Formula; Symmetry; Case; Theory; Remark; Result
InGaSeTe; -; Pb-on-In substitution (PbIn) in a sheet, substituted fraction x = 1/9; DFT (r2SCAN); doubtful; "M_tot per cell 0.500 μ_B; highest spin moment of any atom 0.105 μ_B"
PbTe; -; (11-20) thin film, thickness: approx. 11 Å; hybrid DFT (HSE06); -; calculated lowest direct bandgap 0.172 eV
rhombohedral RuCoNi2; R-3m; (10-10)-oriented surface, film 4.4 angstroms in thickness; DFT (PBEsol); -; "mean nearest-neighbour (NN) spacing 2.385 Å; film thickness t from the outermost nuclear positions 3.361 Å; minimum nearest-neighbour distance 2.324 Å"
rhombohedral BiFeO3; -; Sc-on-Fe substitution (ScFe), substituted fraction x = 1/8; hybrid DFT (HSE06); doubtful: it includes the strain energy of another functional's geometry; energy of substitution -4.74 eV